{"formula": "bare Si(100) p(2×2) surface with tilted dimers", "case": "surface Si atom (bonded to 3 Si, and to Nb of the adsorbate; 0.3 Å below the adsorbate-free surface's top heavy atom; one of 2 alike) beside reacted NbCl5 (split into Cl2Nb (on Si) and 3 × Cl (on Si)), surface concentration Γ = 0.85 nm⁻²", "xc": "PBEsol ΔSCF on r²SCAN+rVV10 geometries", "remark": "its lab check passed, but had no case like this; other products may be lower", "Si 2p3/2 core ionization energy (relative to the vacuum level of the surface with no adsorbate, calibrated using one experimental peak) [eV]": 104.01, "Si 2p3/2 binding energy shift relative to the substrate peak [eV]": -0.33}
{"formula": "dried amorphous SiO2, with strained, exposed Si and 1.4 free OH per nm²", "case": "surface Si atom (bonded to 3 O, and to F of the adsorbate; 1.5 Å below the adsorbate-free surface's top heavy atom) beside reacted WF6 (split into F5W (on O) and F (on Si)), coverage 0.69 per nm²", "xc": "r²SCAN ΔSCF on r²SCAN+rVV10 geometries", "remark": "its lab check passed, but had no case like this; one small patch, and a learned potential made the glass; the surface is metastable, as it has a lower form; other products may be lower", "Si 2p3/2 core ionization energy (relative to the vacuum level of the surface with no adsorbate, calibrated using one experimental peak) [eV]": 109.29, "Si 2p3/2 binding energy shift relative to the substrate peak [eV]": 0.48, "initial-state part of BE(Si 2p3/2) − BE(substrate Si 2p3/2) [eV]": 0.19, "relaxation contribution to the Si 2p3/2 chemical shift with respect to the substrate peak [eV]": 0.29}
{"formula": "β-Si3N4(0001) with 6.0 Si-H and 6.0 NH per nm²", "case": "surface Si atom (bonded to 4 N; 1.6 Å below the surface's top heavy atom; one of 9 alike)", "xc": "r²SCAN ΔSCF on r²SCAN+rVV10 geometries", "remark": "its lab check passed, but had no case like this", "Si 2p3/2 binding energy (referenced to the vacuum level, calibrated to one measured line) [eV]": 105.75}